First-principles data

DFT-PBEsol gives Mg$_3$CdZn$_2$O$_6$ (P3m1) a computed maximum bandgap in the neighbourhood of the Fermi energy of 0.778 eV and a computed HOMO-LUMO gap of 0.778 eV.
DFT-PBE predicts that Mg2CdO3 (C2/m) has a computed maximum bandgap in the neighbourhood of the Fermi energy of 2.018 eV and a computed HOMO-LUMO gap of 2.018 eV.
PBE+D3(BJ) gives Li$_\text{Mg}$ in CaMgF$_4$ (Cmmm) (1 in 4) a computed maximum bandgap in the neighbourhood of the Fermi energy of 6.921 eV and a computed HOMO-LUMO gap of 0.000 eV.
HSE06@PBE predicts that ordered In$_{0.75}$Ga$_{0.25}$Se$_{0.75}$S$_{0.25}$ (P3m1) has a computed maximum bandgap in the neighbourhood of the Fermi energy of 1.139 eV and a computed HOMO-LUMO gap of 1.139 eV.
rSCAN predicts that ordered Ga$_{0.75}$Al$_{0.25}$As (P3m1) has a computed maximum bandgap in the neighbourhood of the Fermi energy of 1.104 eV and a computed HOMO-LUMO gap of 1.104 eV. Measurements on Ga0.75Al0.25As (alloy, F-43m) find a band gap of 1.81 eV (film, 300 K, direct, reflectivity).
DFT-PBEsol predicts that O$_\text{N}$ (next to 1 Al and 3 Ga) in ordered Ga$_{0.5}$Al$_{0.5}$N (P3m1) (1 in 18) has a computed maximum bandgap in the neighbourhood of the Fermi energy of 2.486 eV and a computed HOMO-LUMO gap of 0.000 eV.
DFT-PBEsol gives neutral V$_\text{O}$ (3-fold site) in ordered Zr$_{0.75}$Ti$_{0.25}$O$_2$ (I$\bar{4}$2m) (24-atom cell) a computed maximum bandgap in the neighbourhood of the Fermi energy of 2.351 eV and a computed HOMO-LUMO gap of 0.499 eV.
GFN1-xTB (tight binding) gives SnSi4Ge5 (Cm) a computed maximum bandgap in the neighbourhood of the Fermi energy of 0.278 eV and a computed HOMO-LUMO gap of 0.278 eV.
LAK gives ordered MgTe$_{0.5}$Se$_{0.5}$ (P$\bar{4}$m2) a computed maximum bandgap in the neighbourhood of the Fermi energy of 2.788 eV and a computed HOMO-LUMO gap of 2.788 eV.
PBE0 predicts that ordered Sc$_{0.5}$In$_{0.5}$N (P3m1) has a computed maximum bandgap in the neighbourhood of the Fermi energy of 3.117 eV and a computed HOMO-LUMO gap of 3.117 eV.
DFT-PBEsol predicts that rhombohedral perovskite BiAlO$_3$ has a computed maximum bandgap in the neighbourhood of the Fermi energy of 2.797 eV and a computed HOMO-LUMO gap of 2.797 eV.
HSE06@PBE predicts that ordered Hf$_{0.5}$Zr$_{0.5}$GeO$_4$ (C2) has a computed maximum bandgap in the neighbourhood of the Fermi energy of 6.136 eV and a computed HOMO-LUMO gap of 6.136 eV.